Within r²SCAN+rVV10, monoclinic Tl₂Cr₂SiTe₆ [#12] is found to have a N(EF) including spin-orbit coupling of 0.21 per eV per atom. Within DFT (r2SCAN), monoclinic Ag₅Au₄In [#12] is found to have a 450 nm reflectance of 64 %, a 550 nm reflectance of 77 %, a 633 nm reflectance of 85 % and a 650 nm reflectance of 87 %.